DFT results

When CaYSeS [R3m] is calculated with hybrid DFT (HSE06), the bulk modulus is 72 GPa. We ran SevenNet-l3i5 (machine-learned potential) on Li₂BaSrP₂ [P3̄m1] and found that its bulk modulus is 40 GPa.